DFT results

[r²SCAN] Cu3Au-type CrPt3, under biaxial strain of +1.5% in the (110) plane: theoretical density = 17.57 g/cc, average nearest-neighbor distance ⟨dNN⟩ = 2.723 Å, minimum first-shell coordination distance d_min of Pt = 2.723 Å, maximum first-shell bond length around platinum = 2.796 Å, ε⊥ (normal to the (110) plane) = -1.185 %
[r²SCAN] Ti3N4 (space group R-3m): theoretical density = 4.781 g/cc, average nearest-neighbor distance ⟨dNN⟩ = 1.992 Å, a-axis lattice constant = 3.156 Å, c lattice constant = 24.11 Å, average distance from the Ti site to its first coordination shell = 2.036 Å
[r²SCAN] Cd4P2RbSb (space group #166): theoretical density = 5.417 g/cc, average nearest-neighbor distance ⟨dNN⟩ = 2.752 Å, a-axis lattice constant = 4.479 Å, c lattice constant = 38.04 Å, average distance from the Sb site to its 6 nearest neighbors = 2.918 Å
[r²SCAN] CdGa2Ti (space group #123): theoretical density = 7.459 g/cc, average nearest-neighbor distance ⟨dNN⟩ = 2.850 Å, a-axis lattice constant = 4.110 Å, c lattice constant = 3.950 Å, average distance from the Ti site to its 12 nearest neighbors = 2.869 Å
[r²SCAN] SnZr2 (space group #65): theoretical density = 7.480 g/cc, average nearest-neighbor distance ⟨dNN⟩ = 3.037 Å, a-axis lattice constant = 4.523 Å, b-axis lattice constant = 14.55 Å, c lattice constant = 4.063 Å, average distance from the Zr site to its 12 nearest neighbors = 3.172 Å
[r²SCAN] Hf2NS (space group P63/mmc): theoretical density = 11.65 g/cc, average nearest-neighbor distance ⟨dNN⟩ = 2.350 Å, a-axis lattice constant = 3.346 Å, c lattice constant = 11.85 Å, average distance from the N site to its 6 nearest neighbors = 2.253 Å
[r²SCAN] AuPt3Ru2V2 (space group #69) (remark: doubtful): theoretical density = 15.48 g/cc, average nearest-neighbor distance ⟨dNN⟩ = 2.704 Å, a-axis lattice constant = 7.612 Å, b-axis lattice constant = 7.683 Å, c lattice constant = 7.967 Å, average nearest-neighbor distance around Pt (CN = 12) = 2.742 Å
[r²SCAN] KLaPbSeTe2 (space group #63): theoretical density = 5.209 g/cc, average nearest-neighbor distance ⟨dNN⟩ = 3.105 Å, a-axis lattice constant = 5.174 Å, b-axis lattice constant = 15.28 Å, c lattice constant = 11.61 Å, average distance from the K site to its 4 nearest neighbors = 3.716 Å